Simulation summary

Mo4Cu3Pt in Fmm2 was studied in DFT (LDA) (remark: doubtful: it includes the strain energy of another functional's geometry), where its heat of formation equals 0.09 eV atom⁻¹.
In3PSb2 in No. 156 was studied in DFT (r2SCAN) (remark: without LO-TO splitting), where its maximum zone-center phonon frequency (no LO-TO splitting) equals 312 cm⁻¹.
Within DFT-PBEsol, Ga2PAs in No. 156 ([11-20]–[1-100] shear strain: +1.12%) is found to have a lowest Γ-point phonon frequency excluding acoustic modes (imaginary reported as negative) of 40.27 cm⁻¹.
Ti2W2Ta in No. 139 was studied in DFT (r2SCAN), where its heat of formation equals 0.02 eV atom⁻¹.
Within DFT-PBEsol, RuPdP in F-43m (remark: without LO-TO splitting) is found to have a maximum zone-center phonon frequency (no LO-TO splitting) of 332 cm⁻¹.
sinoite (Si2N2O) (+0.8% (100) biaxial strain) was studied in GW (G0W0@PBEsol), where its calculated lowest direct bandgap equals 7.033 eV.
AgLi4Cl5 in No. 160 (under uniaxial strain of -2% in the [1-100] direction) was studied in DFT (r2SCAN), where its volume equals 21.4 A^3/atom.
Within DFT-PBEsol, AgZn2BaSi in No. 107 is found to have a D(E) averaged from about 0.2 eV below to about 0.2 eV above E_F of 0.398 states/eV per atom, a polycrystalline shear modulus in the Voigt-Reuss-Hill approximation of 30.64 GPa, a polycrystalline Young's modulus (Hill) of 79.49 GPa, a c11 of 114.5 GPa, a c12 of 27.06 GPa and a c13 of 53.36 GPa.
Zn3S2Se in No. 160 (+4.5% (0001) biaxial strain) was studied in optPBE-vdW, where its volume equals 23.0 A^3/atom.
Within LDA (VWN), Ag2Au3Sr in No. 191 is found to have a D(E) averaged from about 0.2 eV below to about 0.2 eV above E_F of 0.406 states/eV per atom.
Within PET-MAD-S 1.6 (machine-learned potential), TiRh5 in Cmmm (at 15 GPa) is found to have a volume of 13.1 A^3/atom.
Within vdW-DF2, VIrRhZn in Imm2 is found to have a calculated bandgap energy of 0.00 eV.
Within HISS, NbTiP2 in No. 164 (at the lattice parameters of TiWP2) is found to have a lowest Γ-point phonon frequency excluding acoustic modes (imaginary reported as negative) of 240.6 cm⁻¹.
AgIr2ScB2 in No. 65 was studied in DFT (r2SCAN), where its D(E) averaged from about 0.2 eV below to about 0.2 eV above E_F equals 0.426 states/eV per atom.
Within DFT-PBEsol, CaMg5As4 in P-3m1 (remark: without LO-TO splitting) is found to have a maximum zone-center phonon frequency (no LO-TO splitting) of 282 cm⁻¹.
AlBN2 in P-4m2 (+1.5% biaxial strain in the (110) plane, other dimensions held) was studied in DFT (r2SCAN) (remark: without LO-TO splitting), where its maximum zone-center phonon frequency (no LO-TO splitting) equals 927 cm⁻¹.